Crystal  Symmetry  Case  Method  Remark  Result  expt.
wurtzite ZnSe  P6<sub>3</sub>mc, hexagonal  Ge substitutional on Se, substitution level 1/18  DD-r²SCANH  -  calculated largest eigenvalue gap in the neighborhood of the Fermi level 1.245 eV; calculated HOMO-LUMO gap 1.245 eV; total magnetization of the cell 2 μB; largest single-site spin moment (m<sub>max</sub>) 0.538 μB  undoped ZnSe (wurtzite, P63mc): band gap 2.8 eV (0 K, direct)
Mg3Zr4  I4/mmm  -  DFT-LDA  doubtful: it includes the strain energy of another functional's geometry  E<sub>form</sub> 0.00 eV atom⁻¹  -
Sn2STe  Pmc21  (010) surface, 13.8 Å film  GGA-PBEsol  -  E<sub>vac</sub> − E<sub>CBM</sub> 4.33 eV  -
Ga<sub>4</sub>NP<sub>3</sub>  P3m1, trigonal  neutral antisite P on the Ga sublattice (site 2 of 4), 32 atoms per supercell, pure elements as reference  BEEF-vdW  -  formation enthalpy 1.41 eV  -
TaCoNiAl (110) surface  F-43m, cubic  thickness t = 6.3 Å  r²SCAN  -  surface formation energy 2.13 J/m2  -
AgZn<sub>5</sub>  P-62m, hexagonal  neutral B interstitial, 36-atom host supercell, Zn-rich regime  GGA-PBEsol  doubtful  formation enthalpy 2.77 eV  -
MgAgCl3  R-3  (10-11) surface, 10.7 Å film  r²SCAN  -  surface formation energy 0.32 J/m2  -
Ag<sub>2</sub>CuInSe<sub>4</sub>  I-42m, tetragonal  -  rMS-RPBEl  -  density of electronic states g(E) within roughly 0.2 eV on either side of the Fermi level 0.501 states/eV per atom  -
HgSb<sub>2</sub>  -  (110) surface slab, roughly 10 Å in thickness, outermost Sb sites occupied by P  GGA-PBEsol  -  work function 4.82 eV  -
Pd<sub>7</sub>Cu<sub>5</sub> (100) surface  C2/m, monoclinic  thickness t = 3.6 Å  GGA-PBEsol  doubtful  density of electronic states g(E) within roughly 0.2 eV on either side of the Fermi level 1.315 states/eV per atom  -
Ga<sub>3</sub>PAs<sub>2</sub>  C2/m, monoclinic  -  MGGAC  -  density of electronic states g(E) within roughly 0.4 eV on either side of the Fermi level 0.436 states/eV per atom  -
RhPt2Zn  R-3m  (11-20) surface, 9.6 Å film  r²SCAN+D3(BJ)  -  work function 4.74 eV  -
AgCu<sub>5</sub> (110) surface  P4/mmm, tetragonal  thickness t = 3.7 Å  GGA-PBEsol  -  surface formation energy 1.60 J/m2  -
MgAu<sub>2</sub>Bi  P4/mmm, tetragonal  -  r²SCAN  -  E<sub>form</sub> -0.25 eV atom⁻¹  -
Rb<sub>2</sub>HgGeSe<sub>4</sub> (001) surface  I-42m, tetragonal  thickness t = 6.9 Å  r²SCAN+D3(BJ)+SOC  doubtful: it includes the strain energy of another functional's geometry  surface formation energy 0.69 J/m2  -
stannite Cu2HgSnTe4  -  Ir atom occupying a Sn lattice site (Ir_{Sn}), 1 out of 4  HSE  -  calculated largest eigenvalue gap in the neighborhood of the Fermi level 0.344 eV; calculated HOMO-LUMO gap 0.000 eV  -
MgLa<sub>2</sub>Ir<sub>3</sub>Ge<sub>4</sub>  C222, orthorhombic  Ga substitutional on Ge (site 1 of 3), substitution level 1/12  HSE  -  density of electronic states g(E) within roughly 0.4 eV on either side of the Fermi level 0.457 states/eV per atom  -
rhombohedral CrCl<sub>3</sub>  R-3, rhombohedral  ultrathin sheet, 1 ML  r²SCAN+rVV10  -  E<sub>vac</sub> − E<sub>CBM</sub> 4.89 eV  -
Ba<sub>3</sub>Pd<sub>4</sub>Zn<sub>4</sub> (100) surface  I-43m, cubic  thickness t = 7.9 Å  HSE  -  work function 3.57 eV  -
SrRh<sub>2</sub>Ga<sub>2</sub>  I4/mmm, tetragonal  -  HISS+SOC  -  calculated band gap 0.00 eV  -
MgCd<sub>2</sub>ZnO<sub>4</sub>  C2/m, monoclinic  -  DFT-LDA  -  calculated largest eigenvalue gap in the neighborhood of the Fermi level 0.406 eV; calculated HOMO-LUMO gap 0.406 eV  -
AgInSn (110) surface  F-43m, cubic  thickness t = 9.3 Å  GGA-PBEsol  -  density of electronic states g(E) within roughly 0.2 eV on either side of the Fermi level 0.352 states/eV per atom  -
Hg<sub>2</sub>Zn<sub>3</sub>Se<sub>2</sub>Te<sub>3</sub>  R3m, rhombohedral  -  GGA-PBEsol  -  E<sub>form</sub> -0.34 eV atom⁻¹  -
Fe3ZnSb8  P2/m  Sn substituting for Sb (site 2 of 4), 1 in 16  PET-OMat-S (machine-learned potential)  -  substitutional energy 0.27 eV  -